DFT results

- Sc4AuPSe2 (P2/m): r²SCAN E_f -1.51 eV atom⁻¹
- C13H9CoN5O5 (C2/c): r²SCAN+rVV10 elastic constant C44 11.8 GPa, elastic constant C55 19.5 GPa, elastic constant C66 13.8 GPa, elastic constant C15 -38.8 GPa, elastic constant C25 -7.4 GPa, elastic constant C35 -6.4 GPa
- SrCu4In2 (I4/mcm): r²SCAN (ρλ)_max (worst transport axis) 17.5 ×10⁻¹⁶ Ω m²
- C16H30N4O2S2 (P-1): r²SCAN+rVV10 mean atoms-in-molecules (AIM) basin volume for C 8.2 Å3, mean atoms-in-molecules (AIM) basin volume for H 6.2 Å3, mean atoms-in-molecules (AIM) basin volume for O 15.9 Å3, mean atoms-in-molecules (AIM) basin volume for N 11.4 Å3, mean atoms-in-molecules (AIM) basin volume for S 30.7 Å3